Sb$_4$Sc$_5$Se in I4/m / PBEsol / computed E$_{gap}$ 0.00 eV